Simulation summary

transition-state theory on r2SCAN+rVV10 (no better than guessing on published processes) run on bare Cu(111) versus methylated amorphous SiO2 (a model of SiOCH), with 2.8 Si-CH3 and 1.4 OH per nm², initial uptake of (ethylcyclopentadienyl)(pyrrolyl)ruthenium after the inhibitor bis(dimethylamino)dimethylsilane (100 Pa; a full layer wherever it stays), precursor at 10 Pa (remark: this method missed its lab check on sticking probabilities; first steps on ideal surfaces, not a film's selectivity; one patch of a glass that a learned potential made; the limits are for a further step that takes 1 s or no time; the slab may have a lower form; this approach missed its lab check on selectivity; uptake on Cu(111) may be too high; uptake on SiOCH is rough) finished: lower limit of log10 of the uptake rate on Cu(111) over that on SiOCH (250 °C) = 11.0, upper limit of log10 of the uptake rate on Cu(111) over that on SiOCH (250 °C) = 14.0